First-principles data

* zinc-blende Ge0.5Si0.5 [F-43m], point defect Sr_Ge: r²SCAN Bader charge of the Sr atom in charge state 0 1.29 e, Bader charge of the Sr atom in charge state -1 1.29 e, Bader charge of the Sr atom in charge state -2 1.28 e
* molybdenite (molybdenum(IV) sulfide) [P63/mmc], point defect Sr_Mo: r2SCAN+rVV10 (remark: this charge state isn't settled) Bader charge of the Sr atom in charge state -3 1.25 e
* indium gallium zinc oxide [R3m], point defect Sr_Ga: r²SCAN Bader charge of the Sr atom in charge state -1 1.54 e
* bixbyite In2O3 [Ia-3], Sr on In's site, on the 8a site with 6 O neighbours at a mean 2.18 Å: r²SCAN (remark: this charge state isn't settled) Bader charge of the Sr atom in charge state +2 1.59 e, Bader charge of the Sr atom in charge state -1 1.59 e
* rhombohedral barium titanium oxide, point defect Sr_Ba: r²SCAN Bader charge of the Sr atom in charge state 0 1.64 e